optB88-vdW//r²SCAN+rVV10 gives the reaction Mo(CO)6 → Mo(CO)5* + CO at a full inhibitor layer of trichloro(propyl)silane (bound by Si(nPr)Cl3 + H* → SiC3H7Cl2* + HCl; 2.7 per nm²), less one molecule per cell, on amorphous Al2O3 with 7.2 OH/nm² (1.11 nm² surface unit cell) (remark: not checked against measurements; one patch of a glass that a learned potential made; the slab has a lower form) a reaction energy (from the separated reactants to the adsorbed products) of -0.10 eV.
rev-vdW-DF2 gives an adatom of O on free-standing monolayer MoS2 (2H) under 2% biaxial tension a most stable charge with Fermi level in mid gap of 0.00 e.